Simulation summary

trigonal Ge2SbGaTe5 (space group No. 156), ordered P3m1 structure with 30% unlike-atom pairs by rVV10 -> calculated Eg 0.0 eV
orthorhombic ZrMoGeSi3 (space group No. 38), with the lattice vectors of WMoGeSi3 by vdW-DF -> D(E) averaged from about 0.2 eV below to about 0.2 eV above EF 0.400 states/eV per atom
InAlSb2 (space group P3m1), -0.75% uniaxial strain along [11-20] by HSE06@PBE -> calculated Eg 1.0 eV
orthorhombic PtPd2Co3Si3 (space group No. 38) by MACE-MPA-0 (machine-learned potential) -> ΔEf -0.5 eV per atom